DFT results

GaSb0.9375As0.0625/In0.1875Al0.8125As0.9375Sb0.0625 heterostructure on AlAs0.375Sb0.625(001)
functional: HSE06 + spin-orbit coupling
conduction-band edge of the second layer above that of the first layer: 0.00227 eV
valence-band edge of the first layer above that of the second layer: 0.878 eV
calculated bandgap of the first layer: 0.638 eV
calculated bandgap of the second layer: 1.52 eV

In0.3125Ga0.6875As0.0625Sb0.9375/Al0.875Ga0.125As0.0625Sb0.9375 on GaSb(001)
functional: HSE06 + spin-orbit coupling
conduction-band edge of the second layer above that of the first layer: 0.624 eV
valence-band edge of the first layer above that of the second layer: 0.508 eV
calculated bandgap of the first layer: 0.311 eV
calculated bandgap of the second layer: 1.44 eV

InAs/Al0.25Ga0.75As0.125Sb0.875 heterostructure on InP(001)
functional: HSE06 + spin-orbit coupling
conduction-band edge of the second layer above that of the first layer: 1.09 eV
valence-band edge of the first layer above that of the second layer: -0.505 eV
calculated bandgap of the first layer: 0.319 eV
calculated bandgap of the second layer: 0.906 eV

Ge/Ge0.375Si0.625 heterostructure on Si0.75Ge0.25(001)
functional: HSE06 + spin-orbit coupling
conduction-band edge of the second layer above that of the first layer: -0.267 eV
valence-band edge of the first layer above that of the second layer: 0.659 eV
calculated bandgap of the first layer: 0.583 eV
calculated bandgap of the second layer: 0.976 eV

Ga0.875In0.125As/Ga0.875Al0.125As heterostructure on GaAs(001)
functional: HSE06 + spin-orbit coupling
conduction-band edge of the second layer above that of the first layer: 0.217 eV
valence-band edge of the first layer above that of the second layer: 0.133 eV
calculated bandgap of the first layer: 1.09 eV
calculated bandgap of the second layer: 1.44 eV

In0.625Al0.25Ga0.125As/In0.25Al0.75As0.875Sb0.125 on InP(001)
functional: HSE06 + spin-orbit coupling
conduction-band edge of the second layer above that of the first layer: 0.638 eV
valence-band edge of the first layer above that of the second layer: 0.0935 eV
calculated bandgap of the first layer: 0.924 eV
calculated bandgap of the second layer: 1.66 eV

Al0.9375In0.0625As/Al0.25Ga0.75As0.0625Sb0.9375 heterostructure on InP(001)
functional: HSE06 + spin-orbit coupling
conduction-band edge of the second layer above that of the first layer: 0.301 eV
valence-band edge of the first layer above that of the second layer: -1.10 eV
calculated bandgap of the first layer: 1.66 eV
calculated bandgap of the second layer: 0.857 eV

NaNbO3/NaSbO3 heterostructure on LSAT(001)
functional: a dielectric-dependent hybrid + spin-orbit coupling
remark: this method failed a lab check: barrier for electrons
conduction-band edge of the second layer above that of the first layer: -0.586 eV

Ga0.625In0.375Sb/AlSb0.875As0.125 heterostructure on In0.125Al0.875Sb(001)
functional: HSE06 + spin-orbit coupling
conduction-band edge of the second layer above that of the first layer: 0.568 eV
valence-band edge of the first layer above that of the second layer: 0.484 eV
calculated bandgap of the first layer: 0.283 eV
calculated bandgap of the second layer: 1.34 eV

InAs/AlAs0.375Sb0.625 on In0.75Al0.25As(001)
functional: HSE06 + spin-orbit coupling
conduction-band edge of the second layer above that of the first layer: 1.14 eV
valence-band edge of the first layer above that of the second layer: 0.0273 eV
calculated bandgap of the first layer: 0.316 eV
calculated bandgap of the second layer: 1.48 eV

In0.5Al0.125Ga0.375As/In0.5Al0.5As0.375P0.625 heterostructure on InP(001)
functional: HSE06 + spin-orbit coupling
conduction-band edge of the second layer above that of the first layer: 0.627 eV
valence-band edge of the first layer above that of the second layer: 0.347 eV
calculated bandgap of the first layer: 0.825 eV

β-Ga2O3/β-In0.25Al0.75GaO3 heterostructure on β-In0.25Al0.75GaO3(010)
functional: a dielectric-dependent hybrid + spin-orbit coupling
conduction-band edge of the second layer above that of the first layer: 0.518 eV
calculated bandgap of the first layer: 5.05 eV
calculated bandgap of the second layer: 5.55 eV